DFT results

trigonal ordered MoS1.5Se0.5 (P3m1), +1% uniaxial deformation along [11-20] by PBE+D3(BJ) => energy relative to the unstrained structure 1.038 meV/atom, uniaxial stress (tension positive) 1.986 GPa
rhombohedral RbBe2BO3F2 (R32), -3.6% biaxial strain parallel to (0001) by PET-OMat-S+D3(BJ) (machine-learned potential) => energy relative to the unstrained structure 27.56 meV/atom, direction-averaged in-plane stress σip (positive for tension) -9.966 GPa
rhombohedral CoNi4Si10 (R-3m), +1.5% uniaxial deformation along [0001] by GFN1-xTB (tight binding) => energy relative to the unstrained structure 0.796 meV/atom, uniaxial stress (tension positive) 0.821 GPa
tetragonal Ba2MnFeO6 (P4/mmm), +1% biaxial strain parallel to (001) by GGA-PBEsol (remark: doubtful) => energy relative to the unstrained structure 2.071 meV/atom
HfTi3O8 (P-4m2), +6.75% shear strain between [110] and [001] by MACE-MPA-0 (machine-learned potential) (remark: doubtful: the cells may differ in a second way, such as a distortion that only some of them made, so their differences needn't come from the stated change) => energy relative to the unstrained structure 7.503 meV/atom
monoclinic ordered Sn0.2Si0.3Ge0.5 (Cm), -1.2% biaxial strain parallel to (100) by PET-OMAD-S (machine-learned potential) => energy relative to the unstrained structure 2.693 meV/atom, direction-averaged in-plane stress σip (positive for tension) -1.520 GPa
MgZnO2 (Cm), +1.2% uniaxial strain along [010] by rigid-ion Morse (force field) => energy relative to the unstrained structure 0.458 meV/atom, uniaxial stress (tension positive) 0.999 GPa
orthorhombic ZrFe6Si6 (Cmmm), +0.75% uniaxial deformation along [1-100] by PET-OMat-S (machine-learned potential) => energy relative to the unstrained structure 0.399 meV/atom, uniaxial stress (tension positive) 1.388 GPa
rhombohedral ordered Cd0.75Zn0.25S0.75Se0.25 (R3m), +1.6% biaxial strain parallel to (10-10) by Stillinger-Weber (force field) => energy relative to the unstrained structure 4.925 meV/atom, direction-averaged in-plane stress σip (positive for tension) 2.005 GPa
wurtzite CuCl, -1.5% biaxial strain parallel to (0001) by GGA-PBEsol => energy relative to the unstrained structure 1.875 meV/atom, direction-averaged in-plane stress σip (positive for tension) -0.953 GPa
monoclinic TaNbO5 (C2/m), -1% uniaxial deformation along [010] by GGA-PBE => energy relative to the unstrained structure 2.292 meV/atom, uniaxial stress (tension positive) -4.585 GPa
hexagonal ordered W0.5Mo0.5Co3 (P-6m2), uniaxial strain ∥ [11-20]: +3%, transverse dimensions constant by SevenNet-0 (machine-learned potential) => energy relative to the unstrained structure 11.09 meV/atom, uniaxial stress (tension positive) 9.445 GPa
rhombohedral ordered Cd0.5Zn0.5Se0.5Te0.5 (R3m), -2.4% biaxial strain parallel to (10-10) by MACE-MPA-0 (machine-learned potential) => energy relative to the unstrained structure 7.549 meV/atom, direction-averaged in-plane stress σip (positive for tension) -1.673 GPa
Si5GeN8 (Cc), -1% biaxial strain in the (001) plane by CHGNet 0.3.0 (machine-learned potential) => energy relative to the unstrained structure 2.254 meV/atom, direction-averaged in-plane stress σip (positive for tension) -3.310 GPa
tetragonal ordered Hf0.5Zr0.5O2 (P-4m2), +1.6% biaxial strain parallel to (001) by SevenNet-0+D3(BJ) (machine-learned potential) => energy relative to the unstrained structure 9.524 meV/atom, direction-averaged in-plane stress σip (positive for tension) 8.420 GPa
Sc2Ge2Te5 (P-3m1), +0.5% uniaxial strain along [1-100] by rev-vdW-DF2 => energy relative to the unstrained structure 0.134 meV/atom, uniaxial stress (tension positive) 0.330 GPa
orthorhombic ordered W0.75Mo0.25S2 (Imm2), +1.6% biaxial strain parallel to (010) by MACE-MPA-0+D3(BJ) (machine-learned potential) => energy relative to the unstrained structure 8.934 meV/atom, direction-averaged in-plane stress σip (positive for tension) 4.803 GPa
CoCuAl2 (R3m), +2% biaxial strain in the (10-10) plane by MACE-MPA-0 (machine-learned potential) => energy relative to the unstrained structure 5.600 meV/atom, direction-averaged in-plane stress σip (positive for tension) 3.226 GPa
antiperovskite Cr3GaN, -3.6% biaxial strain parallel to (001) by SevenNet-0 (machine-learned potential) => energy relative to the unstrained structure 39.45 meV/atom, direction-averaged in-plane stress σip (positive for tension) -16.63 GPa
monoclinic InTe (C2/m), +1.5% biaxial strain parallel to (001) by PBE+D3(BJ) => energy relative to the unstrained structure 2.424 meV/atom, direction-averaged in-plane stress σip (positive for tension) 0.885 GPa
NaSbSeTe, freestanding sheet, -2.4% uniaxial strain along the shortest lattice vector by SevenNet-l3i5 (machine-learned potential) => energy relative to the unstrained structure 1.884 meV/atom, in-plane uniaxial stress (+ tensile, − compressive) -1.059 N/m
hexagonal MnNiP (P-62m), -1.2% biaxial strain parallel to (0001) by SevenNet-0 (machine-learned potential) => energy relative to the unstrained structure 2.836 meV/atom, direction-averaged in-plane stress σip (positive for tension) -3.386 GPa
anatase-type SnO2, -3% uniaxial deformation along [110] by PET-OMat-S (machine-learned potential) => energy relative to the unstrained structure 4.275 meV/atom, uniaxial stress (tension positive) -3.141 GPa
monoclinic CuZr (Cm), +1.5% biaxial strain parallel to (010) by MACE-MPA-0 (machine-learned potential) => energy relative to the unstrained structure 2.516 meV/atom, direction-averaged in-plane stress σip (positive for tension) 1.460 GPa
HfZr3Au6In6 (I-42m), -0.8% biaxial strain in the (001) plane by GGA-PBE (remark: doubtful) => energy relative to the unstrained structure 1.246 meV/atom
YSc2In2N5 (Imm2), +1.6% biaxial strain in the (001) plane by PET-MAD-S 1.6 (machine-learned potential) => energy relative to the unstrained structure 7.720 meV/atom, direction-averaged in-plane stress σip (positive for tension) 6.040 GPa
rhombohedral ordered LiTa0.5Nb0.5O3 (R3), uniaxial strain ∥ [11-20]: +2.4%, transverse dimensions constant by PET-OMat-S+D3(BJ) (machine-learned potential) => energy relative to the unstrained structure 3.923 meV/atom, uniaxial stress (tension positive) 4.845 GPa
monoclinic GeSi2N4 (Pm), -0.75% biaxial strain parallel to (100) by MACE-MPA-0 (machine-learned potential) => energy relative to the unstrained structure 1.643 meV/atom, direction-averaged in-plane stress σip (positive for tension) -3.137 GPa
tetragonal perovskite SrRuO3 (I4/mcm), +2.4% uniaxial deformation along [100] by MACE-MPA-0 (machine-learned potential) => energy relative to the unstrained structure 2.874 meV/atom, uniaxial stress (tension positive) 3.082 GPa
WTeSe, freestanding sheet, +2.25% in-plane biaxial strain by PET-OMat-S (machine-learned potential) => energy relative to the unstrained structure 12.38 meV/atom, avg. in-plane σ2D (tension > 0) 2.477 N/m
rhombohedral Zr3Si3N8 (R3), under biaxial strain of +2.4% in the (0001) plane, other dimensions fixed by r²SCAN => energy relative to the unstrained structure 13.55 meV/atom, direction-averaged in-plane stress σip (positive for tension) 7.623 GPa
rhombohedral InSe, uniaxial strain ∥ [0001]: +3%, transverse dimensions constant by PBE+D3(BJ) => energy relative to the unstrained structure 2.395 meV/atom, uniaxial stress (tension positive) 0.801 GPa